Computed values

1. Mg solute at the (11$\bar{2}$1)[1$\bar{1}$00] symmetrical tilt grain boundary in hcp Ru, substituting for Ru 3.2 Å from the boundary plane, one solute atom per 0.84 nm²: r²SCAN (remark: this method missed its lab check) segregation energy from a substitutional site in bulk Ru (negative if bound) -0.15 eV
2. Co at the coincidence-site interface joining Ru(0001) to TiN(001), substituting on the most open Ru site, one solute atom per 1.01 nm², matched at 16:11 surface cells, rotated by 4.3°, TiN strained by 3.1% and -0.2%: r²SCAN (remark: not checked against measurements; an idealized interface, with no sites tried inside the TiN) segregation energy from a substitutional site in bulk Ru (negative if bound) -0.07 eV